First-principles data

Ga4Al4Sb5As3 (space group P3m1, no. 156), -1.5% biaxial strain in the (11-20) plane by r²SCAN → a-axis lattice constant 4.177 Å, c-axis length 27.39 Å, calculated density 4.837 g/cm3, ⟨d_NN⟩ 2.538 Å, d_min(As–first shell) 2.448 Å, distance from arsenic to the furthest atom in its first coordination sphere 2.543 Å
Ce2PtRh5B2 (space group I4/mmm, no. 139) by optPBE-vdW → mean density of states in a window of roughly ±0.2 eV centred on E_F 1.412 states/eV per atom, spin polarisation near the Fermi level 87.49 %, max. atomic spin moment m_s 0.523 μ_B
TaHf6 (space group I4/mmm, no. 139) by r²SCAN → average volume per atom 21.8 Å3/atom
RbTiBr3 (space group P63/mmc, no. 194) by r²SCAN (remark: doubtful: it relaxed to a cell whose proportions differ from the given one's by over 8%) → net spin moment 0.40 Bohr magnetons per atom
LaZn4Ga2 (space group Cmmm, no. 65), at 20 GPa by GGA-PBEsol → average volume per atom 14.9 Å3/atom
In4Al2N5As (space group P3m1) by r²SCAN → mean density of states in a window of roughly ±0.4 eV centred on E_F 0.149 states/eV per atom
CsIO3 (space group R3m), -2.4% biaxial strain in the (0001) plane by PET-OMat-S (machine-learned potential) (remark: without LO-TO splitting) → highest phonon wavenumber at q = 0 (without LO–TO splitting) 737 1/cm
Sc4As2Se3 (space group C2/m) by PBE0 → theoretical E_g^dir 1.607 eV
Ru2As2TeSe (space group P-1, no. 2), at 2 GPa by HSE06 → distance from ruthenium to the furthest atom in its first coordination sphere 2.879 Å, ΔV/V -1.313 %
Sr2Pd2TeSeO12 (space group C2, no. 5) by HSE06 → formation energy per atom -1.27 eV atom⁻¹
Ga2Ge2O7 (space group C2/c, no. 15) by GGA-PBEsol → formation energy per atom -1.79 eV atom⁻¹
YSc2GaC (space group P4/mmm, no. 123) by r²SCAN → bulk elastic modulus 98 GPa